Calculated properties

* GaAlAsSb (space group R3m), germanium replacing arsenic (Ge<sub>As</sub>), 1 in 7: DFT (PBE) a-axis length 4.206 Å, c-axis lattice parameter 20.92 Å, mean distance between the dopant and its 4 nearest neighbours 2.488 Å, relative change in volume per atom -0.044 %
* CuZnSe<sub>2</sub> (space group R3m), gallium replacing copper (Ga<sub>Cu</sub>), 1 in 7: WC mean density of states in a window of roughly ±0.4 eV centred on E<sub>F</sub> 0.435 states/eV per atom
* Pb<sub>2</sub>Pd<sub>3</sub>As (space group R-3m), neutral lead on the palladium site (Pb<sub>Pd</sub>), 24-atom cell: AM05 mean density of states in a window of roughly ±0.4 eV centred on E<sub>F</sub> 0.412 states/eV per atom
* hcp caesium (0001) surface, 4.4 Å film: DFT-LDA vacuum work function 2.63 eV [measured: Cs (A2 (bcc), Im-3m): work function 1.94 eV (photoelectric)]